## Zr6RuTe2 (zirconium ruthenium telluride) (P-62m)
PBEsol+SOC results
highest phonon energy: 29 meV

## MnPtF6 (manganese platinum fluoride) (R-3), at 600 kelvin
r2SCAN+U results
lattice thermal conductivity within one 100 nm grain (a): 2.3 W/(m K)
lattice thermal conductivity within one 100 nm grain (b): 2.3 W/(m K)
lattice thermal conductivity within one 100 nm grain (c): 3.4 W/(m K)

## LiNbO3-type ZnGeO3 (R3c), electrons
r2SCAN+SOC results
Seebeck coefficient at 900 K (doping 1e+18 per cm³): -464 μV/K
Seebeck coefficient at 900 K (doping 1e+19 per cm³): -270 μV/K
Seebeck coefficient at 900 K (doping 1e+20 per cm³): -106 μV/K

## PtO2N2 (R-3m)
r2SCAN+rVV10 results
vibrational free energy (50 K): 84 meV/atom
vibrational free energy (100 K): 81 meV/atom
vibrational free energy (200 K): 68 meV/atom
vibrational free energy (298 K): 47 meV/atom
vibrational free energy (600 K): -51 meV/atom
vibrational free energy (1000 K): -234 meV/atom